Simulation summary

Task: estimate the harmonic transition-state theory on rev-vdW-DF2 result for the reaction CH3CCC(CH3)O* → CH3CCCCH3* + O* on Mo(110) (remark: this method missed its lab check on barriers).
Answer: lg(k_fwd/s⁻¹) at 200 °C 10.9, lg(k_fwd/s⁻¹) at 300 °C 11.3, lg(k_fwd/s⁻¹) at 400 °C 11.5, log10(k_rev/s⁻¹) at 300 °C, per site at unit coverages -1.8 and common logarithm of the reaction probability per molecule striking the surface from the gas at 300 °C 0.0

Task: estimate the DFT-PBEsol result for Ga1 P1 Pd5 in #123 (relaxed using the r2SCAN functional) (remark: the lattice has imaginary phonons at 295 K in one or more functionals).
Answer: areal ballistic conductance for transport normal to the (001) plane 0.240 ×10¹⁵ S/m², areal ballistic conductance for transport normal to the (100) plane 0.178 ×10¹⁵ S/m², areal ballistic conductance for transport normal to the (110) plane 0.185 ×10¹⁵ S/m², areal ballistic conductance for transport normal to the (101) plane 0.192 ×10¹⁵ S/m² and areal ballistic conductance for transport normal to the (111) plane 0.187 ×10¹⁵ S/m²